Computed values

[r2SCAN] BeSiP2 (space group I-42d), (101) surface: surface energy per unit area = 1.29 J/m²
[r2SCAN+rVV10] Sc6Os7Al16 (space group Fm-3m), (331) surface: surface energy per unit area = 2.14 J/m²
[r2SCAN] ZrTi2N (space group Cmmm), (110) facet: surface energy per unit area = 2.38 J/m²
[r2SCAN] La3Bi2S (space group P-3m1), (10-13) facet: surface energy per unit area = 0.62 J/m²
[r2SCAN] Ce2Ru3Ir3B4 (space group P2/m), (001) facet: surface energy per unit area = 2.42 J/m²
[r2SCAN] CaYIO6 (space group P-31c), (0001) facet: surface energy per unit area = 0.59 J/m²
[r2SCAN] CoSbSe (space group P2/m), (10-1) facet: surface energy per unit area = 0.48 J/m²
[r2SCAN+rVV10] CuHg2AlSe4 (space group I-4), (102) facet, different surface termination (remark: may be polar): surface energy per unit area = 0.57 J/m²
[r2SCAN] Zn2AlAsS2 (space group P3m1), (11-20) facet: surface energy per unit area = 0.61 J/m²
[r2SCAN] ThIr2Si2 (space group I4/mmm), (001) surface: surface energy per unit area = 1.75 J/m²
[r2SCAN] TiFe (space group Pm-3m), (111) surface, no spin: surface energy per unit area = 3.25 J/m²
[r2SCAN] Zr5Ga3 (space group I4/mcm), (101) facet: surface energy per unit area = 1.75 J/m²